Computed values

orthorhombic WTiO4 (P2_12_12, no. 18), (100) facet, 7.0 Å thick layer | SOGGA (remark: doubtful: the average over energy may be far from the value at the Fermi level itself, and can even change the other way) | density of states within about 0.2 eV of the Fermi level: 0.563 states/eV per atom
Ti2C (Pnma), (100) surface, 19.8 Å film | LDA (remark: doubtful: it includes the strain energy of another functional's geometry) | surface energy: 3.1 J/m2
rhombohedral KNa2LaCl6 (R3, no. 146), Mg_Na (site 1 of 2), 1/6 substitution | PBE0 | calculated widest gap near the Fermi level: 5.573 eV | calculated gap between filled and empty levels: 1.619 eV | net spin moment of the cell: 1 μB | largest spin moment on one atom: 0.431 μB
orthorhombic LaSe2 (Immm, no. 71), (100) facet, 8.6 Å thick layer | SCAN | electron affinity: 4.0 eV
rhombohedral Ag2TeCl6 (R-3, no. 148) | r2SCAN+D3(BJ) | mean electron mass: 1.32 m_e
trigonal MgSnCoF6 (P312, no. 149) | PBEsol (remark: without LO-TO splitting) | top optical phonon: 430 cm-1
monoclinic AgSn2As3 (Cc, no. 9) | LDA | energy of formation: 0.0 eV/atom
cubic PtCu3 (Pm-3m, no. 221), (111) facet, 4.2 Å thick layer | r2SCAN | surface energy: 1.7 J/m2
Nb5Cr4Fe (P4/mmm) | SevenNet-l3i5 (machine-learned potential) | volume: 15 Å³/atom
orthorhombic Nb2MoGe6 (C222, no. 21), (001) facet, 13.4 Å thick layer | HSE06 | density of states within about 0.2 eV of the Fermi level: 0.441 states/eV per atom
AgBS2, (100) film, about 13 Å thick (on the ordered crystal's own axes) | SCAN+rVV10 | ionization energy: 5.9 eV
Ti3NbFe2 (P4/mmm), (110) surface, 10.4 Å film | LDA | work function: 4.5 eV
diamond-cubic Ge, Li_Ge, 1/32 substitution | HSE06 | calculated widest gap near the Fermi level: 0.232 eV | calculated gap between filled and empty levels: 0.000 eV
tetragonal Sc2AgAl2 (P4/mbm, no. 127), Cd_Ag, 1/6 substitution | HSE06 | density of states within about 0.4 eV of the Fermi level: 0.510 states/eV per atom
tetragonal AgCu7 (I4/mmm, no. 139), (100) facet, 7.3 Å thick layer | HSE06 | work function: 4.2 eV
trigonal CdZn2Se3 (P3m1, no. 156), Ga_Zn (site 1 of 2), 1/8 substitution | PBEsol+D3 (remark: doubtful: it includes the strain energy of another functional's geometry) | substitution energy: 1.0 eV